compound	system	theory	remark	ground-state q$_{Bader}$(Al) [e]	Bader charge of Al with the core hole (hole charge included) [e]
AlN(0001) slab with three F adatoms per four first-layer Al atoms	surface Al atom (bonded to 3 N and F; 1.8 Å below the adsorbate-free surface's top heavy atom) beside intact adsorbed BCl3, 1.00 nm⁻² coverage	r2SCAN on r2SCAN+rVV10 geometries	the slab has an unscreened polarization field; a bond of the surface opens	2.42	2.68